Computed values

r2SCAN run on GeNdTi [#129], (001) facet finished: WF = 2.62 eV
r2SCAN run on AsNd5Se4 [#71], (105) facet finished: WF = 2.66 eV
r2SCAN+rVV10 run on SiTe2Y3 [#71], (105) facet finished: WF = 3.30 eV
r2SCAN+rVV10 run on SrPdIn2 [Cmcm], (170) surface finished: WF = 3.17 eV
r2SCAN run on UAl [Cmcm], (061) surface finished: WF = 3.51 eV
r2SCAN+rVV10 run on Ag2PdS [#63], (110) facet finished: WF = 4.19 eV
r2SCAN run on hexagonal NTa2 [#162], (20-21) facet finished: WF = 3.64 eV
r2SCAN run on CaIn5O8 [#216], (100) facet finished: WF = 3.82 eV
r2SCAN run on Sc5Se4 [#87], (100) facet finished: WF = 2.97 eV
r2SCAN run on GaPY2 [#63], (111) facet finished: WF = 3.56 eV
r2SCAN run on GeHfV [#139], (001) facet finished: WF = 3.14 eV
r2SCAN run on MnPdSb6 [#12], (021) facet finished: WF = 4.49 eV
r2SCAN+rVV10 run on Fe5Sn [#164], (11-20) facet finished: WF = 4.69 eV
r2SCAN+rVV10 run on Bi2Li2Sr [#129], (112) facet finished: WF = 4.03 eV
r2SCAN run on Rh6Si4Sr [#187], (11-20) facet finished: WF = 4.21 eV
r2SCAN run on Co2Ga3Sr [#63], (010) facet finished: WF = 3.21 eV
r2SCAN run on Hf2Pd3Zn [#164], (0001) facet finished: WF = 4.57 eV
r2SCAN run on IrTeY4 [#62], (001) facet finished: WF = 3.14 eV
r2SCAN+rVV10 run on Bi2RhSr [#63], (112) facet finished: WF = 3.58 eV
r2SCAN+rVV10 run on Cu2La4O [#12], (20-1) facet finished: WF = 2.92 eV
r2SCAN run on GePd2 [#139], (112) facet finished: WF = 4.72 eV
r2SCAN run on GdMn6Ge6 [P6/mmm], (11-20) surface finished: WF = 3.99 eV
r2SCAN run on BCMo2 [#63], (111) facet finished: WF = 4.48 eV
r2SCAN run on AlCoFe2 [#129], (111) facet finished: WF = 4.28 eV